DFT results

compound	space group	system	theory	result
Nb2W	I4/mmm	-	HSE03	computed energy band gap 0.00 eV
monoclinic Cd6S5Te	C2, monoclinic	(100) surface plane, 12.6 Å thin film	HSE06@PBE	EA 4.21 eV
Pt2AgSn4	R-3m	neutral Ag-on-Pt antisite, 28-atom cell, from the pure elements	SevenNet-0 (machine-learned potential)	E_form 1.49 eV
Cu2ZnSiS4	Pmn21	O substituting for S (site 2 of 3), 1 in 16	HSE06	energy of substitution -1.50 eV